First-principles data

| formula | functional | remark | thermochemical reaction threshold ΔE(0 K) [eV] |
|---|---|---|---|
| the gas-phase dissociative electron attachment e⁻ + FeH(CO) → Fe(CO)⁻ + H | CCSD(T)//ωB97X-D3(BJ) | not checked against measurements | 2.03 |
| gas-phase ion-pair dissociation e⁻ + BF(OH)2 → B(OH)2⁺ + F⁻ + e⁻ | PBE0-D3(BJ)//ωB97X-D3(BJ) | not checked against measurements | 10.67 |
| gas-phase dissociative electron attachment e⁻ + TiCl(NMe2) → TiCl + NMe2⁻ | CCSD(T)//ωB97X-D3(BJ) | not checked against measurements | 3.32 |
| I⁻ production by DEA to gas-phase CFI with CF as the neutral fragment | CCSD(T)//ωB97X-D3(BJ) | not checked against measurements | -1.04 |
| the gas-phase ion-pair formation e⁻ + GeMe3(SiMe3) → GeMe2(SiMe3)⁺ + CH3⁻ + e⁻ | r2SCAN-D4//ωB97X-D3(BJ) | not checked against measurements | 9.24 |
| reaction Ni(PF3)(g) + e⁻ → Ni⁺(g) + PF3⁻(g) + e⁻ | r2SCAN-D4//ωB97X-D3(BJ) | not checked against measurements | 10.09 |
| the gas-phase dissociative electron attachment e⁻ + CrOF4 → CrF4⁻ + O | ωB97M-V//ωB97X-D3(BJ) | not checked against measurements; far from the other functionals | -2.40 |
| the gas-phase ion-pair formation e⁻ + HfCl3(OSiH3) → HfCl2(OSiH3)⁺ + Cl⁻ + e⁻ | PBE0-D3(BJ)//ωB97X-D3(BJ) | not checked against measurements | 8.96 |
| ionizing electron–Ir(SiH3)(CO) collision yielding a rearranged Ir(SiH3) cation, neutral CO and 2 free electrons in the gas phase | r2SCAN-D4//ωB97X-D3(BJ) | not checked against measurements | 9.95 |
| the gas-phase dissociative electron attachment e⁻ + HCOCl → ClCO + H⁻ | B2GP-PLYP-D3(BJ)//ωB97X-D3(BJ) | not checked against measurements | 3.27 |
| Br⁻ production by DEA to gas-phase MnBr(CO)2 with Mn(CO)2 as the neutral fragment | r2SCAN-D4//ωB97X-D3(BJ) | not checked against measurements | -0.07 |
| gas-phase ion-pair formation e⁻ + SnH3(iPr) → SnH2(iPr)⁺ + H⁻ + e⁻ | B2GP-PLYP-D3(BJ)//ωB97X-D3(BJ) | not checked against measurements | 9.50 |
| the gas-phase ion-pair formation e⁻ + MnMe(CO)4 → Mn(CO)4⁺ + CH3⁻ + e⁻ | B2GP-PLYP-D3(BJ)//ωB97X-D3(BJ) | not checked against measurements; a ground state's spin is unsure | 10.33 |
| reaction VOCl2(g) + e⁻ → VCl2⁺(g) + O(g) + 2e⁻ | PBE0-D3(BJ)//ωB97X-D3(BJ) | not checked against measurements | 14.55 |
| gas-phase ion-pair formation e⁻ + AlCl3(NHMe2) → AlCl2(NHMe2)⁺ + Cl⁻ + e⁻ | B2GP-PLYP-D3(BJ)//ωB97X-D3(BJ) | not checked against measurements | 7.67 |
| gas-phase dissociative electron attachment e⁻ + GeCl3(OEt) → GeCl2(OEt) + Cl⁻ | B2GP-PLYP-D3(BJ)//ωB97X-D3(BJ) | not checked against measurements | 0.37 |